Simulation summary

We ran r²SCAN on Bi6TeO12 in R-3, No. 148 and found that its ωLO,max is 682 1/cm.
When FrCuPuS3 in Cmcm, No. 63 is calculated with r²SCAN+rVV10 (remark: has imaginary modes; may be too low, without LO-TO splitting), the largest phonon frequency in the Brillouin zone is 319 1/cm.